Calculated properties

Crystal, Space group, Method, Magnetic moment per atom [Bohr magnetons per atom]
SrAg(SeO3)2, "C2/c, monoclinic", DFT (r2SCAN), 0.0